Computed values

At the PW91 level, rhombohedral MnHgSSe [R3m, #160] (remark: not the ground state) shows a density of states N(E) averaged over approximately E_F ± 0.2 eV of 0.028 states/eV per atom, a spin polarization around the Fermi energy of 53.04 % and a maximum local spin moment of 4.541 μB.

According to r2SCAN meta-GGA, trigonal InFeNAs [P3m1, #156] has a density of states N(E) averaged over approximately E_F ± 0.2 eV of 0.483 states/eV per atom.

According to LDA+SOC, ThDy [Pm-3m] (remark: not the ground state) has a density of states N(E) averaged over approximately E_F ± 0.2 eV of 5.587 states/eV per atom, a mean magnitude of the group velocity on the Fermi surface of 0.985 10⁵ m/s and a maximum local spin moment of 4.532 μB.

At the DFT-LDA level, NiAs-type MoN [P6₃/mmc, #194] (uniaxial ε_[0001] = +2.4%, ε_⊥ = 0) shows a density of states N(E) averaged over approximately E_F ± 0.2 eV of 0.487 states/eV per atom, a mean magnitude of the group velocity on the Fermi surface of 6.815 10⁵ m/s, an energy difference ΔE with respect to the unstrained lattice of 14.02 meV/atom and a σ (uniaxial, tension positive) of 18.74 GPa.

At the DFT (PBE) level, cubic Fe [Fm-3m, #225] (remark: doubtful) shows a density of states N(E) averaged over approximately E_F ± 0.2 eV of 1.740 states/eV per atom and a mean magnitude of the group velocity on the Fermi surface of 3.532 10⁵ m/s.

At the DFT (PBE) level, tetragonal HgSnSeTe [P4/mmm, #123] (constrained to the PbSnSeTe lattice) shows a density of states N(E) averaged over approximately E_F ± 0.2 eV of 0.366 states/eV per atom and a mean magnitude of the group velocity on the Fermi surface of 5.818 10⁵ m/s.

At the PBE+D3(BJ) level, hexagonal ScVO₂Se₂ [P-6m2, #187] shows a density of states N(E) averaged over approximately E_F ± 0.2 eV of 0.608 states/eV per atom, a spin polarization around the Fermi energy of -25.88 % and a maximum local spin moment of 0.375 μB.

According to PBEsol+SOC, 1T-PdTe₂ has a density of states N(E) averaged over approximately E_F ± 0.2 eV of 0.508 states/eV per atom and a mean magnitude of the group velocity on the Fermi surface of 5.937 10⁵ m/s.

According to DFT (PBE), tetragonal HgZnSSe [P4/mmm, #123] has a density of states N(E) averaged over approximately E_F ± 0.2 eV of 0.297 states/eV per atom and a mean magnitude of the group velocity on the Fermi surface of 6.386 10⁵ m/s.

At the r2SCAN meta-GGA level, orthorhombic ordered Si₂.₅Ge₀.₅C₂ [Imm2, #44] (under uniaxial strain of -3% in the [010] direction) shows a density of states N(E) averaged over approximately E_F ± 0.2 eV of 0.069 states/eV per atom and a σ (uniaxial, tension positive) of -11.02 GPa.

According to RPBE, tetragonal KBiNb₂O₆ [P4/mmm, #123] has a density of states N(E) averaged over approximately E_F ± 0.2 eV of 0.429 states/eV per atom.

According to DFT (PBEsol), Ta2Be [I4/mcm] (on the lattice of Ta2Ni) has a density of states N(E) averaged over approximately E_F ± 0.2 eV of 0.736 states/eV per atom, a Drude ħω_p (rms average over x, y and z) of 3.863 eV, an intraband plasma frequency ω_p (E ∥ ab) of 3.269 eV, a c-axis unscreened plasma energy of 4.838 eV, a directionally averaged resistivity–mean free path product of 11.96 10⁻¹⁶ Ω m² and an in-plane ρ_0 × λ (⊥ c) of 15.94 10⁻¹⁶ Ω m².